[r2SCAN with semicore states] amorphous In-Ga-Zn oxide (In:Ga:Zn = 1:2:1), O atom (bonded to 1 In and 2 Ga at 1.84 to 2.18 Å), defect-free, quenched sample 5 (remark: such values missed their lab check; a learned potential made the glass): ¹⁷O quadrupole coupling C_Q (eQV_zz/h) = 5.73 MHz
[LAK on r2SCAN geometries] a-InGaO (In:Ga = 1:2), O atom (bonded to 1 In and 2 Ga; 2.52 Å from the defect) at an O vacancy with one H 2.3 Å away (charge -1; as H on metal; the missing O was bonded to 1 In and 3 Ga; the metals nearest to the vacant site are Ga at 1.6 Å, Ga at 1.7 Å, Ga at 2.3 Å, In at 2.7 Å and Ga at 3.3 Å) (remark: such values missed their lab check; a learned potential made the glass; metals trap two of the electrons, and in HSE06 such forms are almost never as stable as charge +1; the sign means little, as η is near 1): ¹⁷O quadrupole coupling C_Q (eQV_zz/h) = -3.93 MHz
[LAK on r2SCAN geometries] a-InZnO (In:Zn = 1:3), O atom (bonded to 4 Zn; 2.52 Å from the defect) at interstitial H (charge -1; as H on metal; nearest metals Zn at 1.5 Å, Zn at 1.8 Å, Zn at 2.1 Å, Zn at 2.7 Å and Zn at 3.1 Å) (remark: such values missed their lab check; a learned potential made the glass; usually not the lowest form at this charge): ¹⁷O quadrupole coupling C_Q (eQV_zz/h) = 2.18 MHz
[LAK on r2SCAN geometries] a-InGaO (In:Ga = 1:5), O atom (bonded to 1 In and 2 Ga; 2.82 Å from the defect) at interstitial H (charge -1; as H on metal; nearest metals Ga at 1.5 Å, Ga at 2.6 Å, Ga at 2.7 Å, In at 2.8 Å and Ga at 3.1 Å) (remark: such values missed their lab check; a learned potential made the glass; usually not the lowest form at this charge; includes a lasting rearrangement of the glass; the sign means little, as η is near 1): ¹⁷O quadrupole coupling C_Q (eQV_zz/h) = 4.45 MHz